Task: estimate the PBE0-D3(BJ) on r2SCAN+rVV10 geometries result for the reaction Sn-O + NH3 → Sn-NH2 + H-O of one molecule with one Sn-O bond in amorphous ZnSnO3 (at one 2.03 Å bond picked as typical, with the attacked Sn bonded to 6 O, and the leaving O to 1 Zn and 2 Sn at angles of 106° and 128° to the bond) (remark: the same calculation in r2SCAN+rVV10 missed its lab check on reaction energies; a learned potential made the glass; other bonds change too; the search is unsure in glasses with a metal; the energy may include a settling of the glass).
Answer: reaction energy (from the free gas and the empty glass, negative if favourable) 2.12 eV

Task: estimate the r2SCAN+rVV10//rev-vdW-DF2 result for the reaction Zr(CH3O)(CH3)* → Zr(CH3O)* + CH3* on Al-terminated D0₂₃-ZrAl3(110) (remark: this method puts whole depositions too far uphill).
Answer: reaction energy (each species adsorbed separately) 0.39 eV

Q: What does optB88-vdW//rev-vdW-DF2 give for the H-transfer step from adsorbed CHCHCHCCHCH to the Rh(100) surface, CHCHCHCCHCH* → CHCHCCHCCH* + H* (remark: not checked against measurements)?
A: The reaction energy (each species adsorbed separately) is -0.15 eV.

Q: What does rev-vdW-DF2 give for the reaction CHCHCHC* → CCHCHC* + H* on Ir(100) (remark: not checked against measurements)?
A: The reaction energy (each species adsorbed separately) is -0.20 eV.

Task: estimate the HSE06-D3(BJ)//r2SCAN+rVV10 result for the reaction O-Sn(NMe2)3* + O → O-SnO(NMe2)2* + NMe2 (ligand's substitution by a radical; following O-H* + Sn(NMe2)4 → O-Sn(NMe2)3* + HNMe2; the grafted Sn is bonded to one O and one OH of the surface) on hydroxylated rutile SnO2(110), with 4.7 terminal OH and 4.7 bridging OH per nm² (1.29 nm² cell) (remark: not checked against measurements; sensitive to the slab's thickness; the starting surface has a lower form).
Answer: reaction energy (from the separated reactants to the separated products) -1.29 eV

Q: What does rev-vdW-DF2//r2SCAN+rVV10 give for the etch step (*Si)SiCl3 → *SiCl + SiCl2(g) (SiCl2 leaving; once the site has reacted with 2 HCl) on H/Si(110) at a coverage of one H on every top-layer Si atom (1.25 nm² cell) (remark: not checked against measurements; may include the relief of strain in an etched pit; other bonds change too)?
A: The reaction energy (to the adsorbed products, before desorption) is -0.85 eV.

Task: estimate the rev-vdW-DF2 result for the bond-breaking step that turns adsorbed CH3CNHCH3 into adsorbed CH3CNHCH2 plus hydrogen adatom on Co/Si-terminated CoSi2(110) (remark: not checked against measurements).
Answer: reaction energy (each species adsorbed separately) -0.03 eV

Task: estimate the optB88-vdW//rev-vdW-DF2 result for the elementary reaction MoI4(ads) + SiI3(ads) → MoI3(ads) + SiI4(ads) on Si-terminated hex-MoSi2(10-11) (remark: this method puts whole depositions too far uphill; the surface itself rearranges; an adsorbate has partly split).
Answer: reaction energy (each species adsorbed separately) 0.90 eV

Task: estimate the r2SCAN+rVV10 result for the reaction W-O + HBr → W-Br + H-O of one molecule with one W-O bond in vitreous WO3 (lowest found in a search over such bonds) (remark: this method missed its lab check on reaction energies; a learned potential made the glass; its cells are open ones, with large voids; the search is unsure in glasses with a metal).
Answer: reaction energy (from the free gas and the empty glass, negative if favourable) -1.29 eV

Q: What does r2SCAN+rVV10//rev-vdW-DF2 give for the reaction Al(CH3)(Cp)* → Al(CH3)* + (Cp)* on Al/Cu-terminated θ-CuAl2(101) (remark: this method puts whole depositions too far uphill)?
A: The reaction energy (each species adsorbed separately) is -0.13 eV.

Task: estimate the HSE06-D3(BJ)//r2SCAN+rVV10 result for the reaction Bi (adatom) + Si (top layer) → Bi (top layer) + Si (adatom) (an adatom's exchange into the top layer) on clean Si(001)-2×1, strained by −1.5% in its plane (2.29 nm² cell) (remark: not checked against measurements; its electronic state is in doubt).
Answer: reaction energy -0.19 eV

Task: estimate the r2SCAN+rVV10 result for the ligand transfer F* + SiCl4 → Cl* + SiFCl3, which hands Cl to a top In atom (originally bonded to 6 F; already with 2 Cl in place of as many F) on InF3(01-12) (1.17 nm² cell) (remark: not checked against measurements; other bonds change too).
Answer: reaction energy (from the separated reactants to the separated products) -0.16 eV, reaction energy (from the separated reactants to the adsorbed products, before desorption) -0.95 eV and desorption energy of the gaseous product 0.79 eV

Q: What does r2SCAN+rVV10//rev-vdW-DF2 give for Al(CH3)ClI(ads) → AlClI(ads) + CH3(ads) on η2-phase CuAl(001), Al/Cu-terminated, Miller indices referred to axes b < c < a (remark: this method puts whole depositions too far uphill)?
A: The reaction energy (each species adsorbed separately) is 0.31 eV.

Task: estimate the RPBE//rev-vdW-DF2 result for the dissociation of adsorbed C2H5 into adsorbed CH3CH and H on Si/Ti-terminated C54 TiSi2(131) (a < b < c setting) (remark: not checked against measurements).
Answer: reaction energy (each species adsorbed separately) 0.14 eV

Task: estimate the optB88-vdW//rev-vdW-DF2 result for the reaction CHOH* → COH* + H* on Si-terminated ZrSi2(021) (axes c < a < b) (remark: not checked against measurements).
Answer: reaction energy (each species adsorbed separately) 0.11 eV

Q: What does PBE0-D3(BJ) on r2SCAN+rVV10 geometries give for the reaction Si-CH3 + HBr → Si-Br + CH4 of one molecule with one Si-CH3 bond in amorphous SiC:H dielectric whose H atomic fraction is 42% (represented by Si40C44H60) (at one 1.88 Å bond picked for a low transition state, with the attacked Si bonded to 4 C, and the leaving C to 3 H and 1 Si at angles of 106°, 108° and 120° to the bond) (remark: the same calculation in r2SCAN+rVV10 missed its lab check on reaction energies; the glass is a bond-switching model)?
A: The reaction energy (from the free gas and the empty glass, with the by-product removed to the gas, negative if favourable) is -1.31 eV.